Compound	Space group	Case	Method	Remark	Defect formation energy [eV]
CdHgZn2S4	#82	neutral Cd vacancy, 32-atom host supercell, chemical potentials taken from the elemental phases	LDA	doubtful: it includes the strain energy of another functional's geometry	4.06
Ca6MgGa	#139	neutral Ca interstitial, 32-atom host supercell, chemical potentials taken from the elemental phases	HSE06	doubtful: it includes the strain energy of another functional's geometry	1.34
ZrAuGa2	#123	neutral Ga vacancy, 32-atom host supercell, chemical potentials taken from the elemental phases	PET-OMat-S (machine-learned potential)	-	1.47
La2Ir4AsP3	#115	neutral Ir vacancy (site 3 of 3), 30-atom host supercell, chemical potentials taken from the elemental phases	r2SCAN	-	1.30
NbPd2Al	#123	neutral antisite Nb on the Pd sublattice, 32-atom host supercell, chemical potentials taken from the elemental phases	PBEsol	-	1.59
In6GaAlN8	Pm	neutral N vacancy (site 1 of 8), 32-atom cell, from the pure elements	r2SCAN+D4	doubtful: it includes the strain energy of another functional's geometry	2.65
NiCu5	#38	neutral Cu vacancy (site 3 of 5), Ni-rich limit, 36-atom supercell	SevenNet-l3i5 (machine-learned potential)	-	0.95
Ca2Al2Se5	#164	neutral Ca vacancy, 36-atom host supercell, chemical potentials taken from the elemental phases	HSE06+D3(BJ)	doubtful: it includes the strain energy of another functional's geometry	7.39
Ta2MoSe4Te2	#156	neutral Ta vacancy (site 1 of 2), 36-atom host supercell, chemical potentials taken from the elemental phases	r2SCAN	doubtful: it includes the strain energy of another functional's geometry	4.11
GeSi2C2Sn	#1	neutral C vacancy (site 1 of 3), 24-atom host supercell, chemical potentials taken from the elemental phases	PET-OMat-S (machine-learned potential)	-	-0.87
Mg2Rh3Ge2	#166	neutral Ge vacancy, 28-atom host supercell, chemical potentials taken from the elemental phases	r2SCAN	-	2.84
Sc3In2AlN6	#6	neutral N vacancy (site 6 of 6), 48-atom host supercell, chemical potentials taken from the elemental phases	vdW-DF3-opt1	doubtful: it includes the strain energy of another functional's geometry	2.19
Mg2HgZn2Se5	#8	neutral Se vacancy (next to 3 Hg and 1 Mg), 30-atom host supercell, chemical potentials taken from the elemental phases	r2SCAN	-	1.79
Ni9Al2Ge	#123	neutral Ni vacancy (site 1 of 4), 48-atom host supercell, chemical potentials taken from the elemental phases	PBEsol	-	1.26
Cd5Zn2S6Se	R3m	neutral Cd vacancy (site 2 of 5), 42-atom cell, from the pure elements	LDA	doubtful: it includes the strain energy of another functional's geometry	4.12
AlHfNbO6	#102	neutral Nb vacancy, 36-atom host supercell, chemical potentials taken from the elemental phases	PET-OMat-S (machine-learned potential)	-	15.50
TiAgAl2	#119	neutral N interstitial, 36-atom host supercell, chemical potentials taken from the elemental phases	r2SCAN+D3(BJ)-ATM	-	-1.81
Ru3Co3Ge2Si4	#38	neutral Co vacancy (site 2 of 3), 36-atom host supercell, chemical potentials taken from the elemental phases	r2SCAN	-	0.82
Ca2Ga2Al5	#123	neutral Al vacancy (12-fold site), 36-atom host supercell, chemical potentials taken from the elemental phases	HSE06	doubtful: it includes the strain energy of another functional's geometry	0.30
Mg2TaAlB8	#191	neutral antisite Mg on the Al sublattice, 48-atom host supercell, chemical potentials taken from the elemental phases	PBEsol	-	0.13
MoPd3	#139	neutral antisite Mo on the Pd sublattice (site 2 of 2), Mo-rich limit, 36-atom supercell	r2SCAN	-	0.58
InGaF6	#163	neutral F vacancy, 48-atom host supercell, chemical potentials taken from the elemental phases	r2SCAN	-	5.66
CaPd2O4	#88	neutral Ca vacancy, 28-atom host supercell, chemical potentials taken from the elemental phases	AM05	-	9.06
ZnO	P3m1	neutral H interstitial, 30-atom cell, O-rich	MACE-MPA-0 (machine-learned potential)	doubtful	0.85
La6In2C	#225	neutral antisite In on the La sublattice, 36-atom host supercell, chemical potentials taken from the elemental phases	HSE06	doubtful: it includes the strain energy of another functional's geometry	0.09
Ca3Au8Sn3	#2	neutral antisite Sn on the Ca sublattice (next to 12 Au and 4 Sn), 28-atom host supercell, chemical potentials taken from the elemental phases	r2SCAN+SOC	doubtful: it includes the strain energy of another functional's geometry	2.77
BaVSnF6	#1	neutral F vacancy (site 5 of 6), 27-atom host supercell, chemical potentials taken from the elemental phases	PBEsol	-	4.44
Zn7S3Te4	#44	neutral S vacancy (site 2 of 2), 28-atom host supercell, chemical potentials taken from the elemental phases	PET-OMAD-S+D3(BJ) (machine-learned potential)	-	3.73
HfTiPt2Se8	P2/m	neutral Se vacancy (site 2 of 4), 24-atom cell, from the pure elements	rev-vdW-DF2	-	1.94
Tl2Sn2S3	#15	neutral antisite Sn on the Tl sublattice, 28-atom host supercell, chemical potentials taken from the elemental phases	OFR2	doubtful: it includes the strain energy of another functional's geometry	0.82
BaMg11Zn	#12	neutral Ba vacancy, 52-atom host supercell, chemical potentials taken from the elemental phases	MS-B86bl	doubtful: it includes the strain energy of another functional's geometry	2.66
Cd4SSe3	Amm2	neutral Se interstitial, 32-atom cell, from the pure elements	LDA	doubtful: it includes the strain energy of another functional's geometry	1.06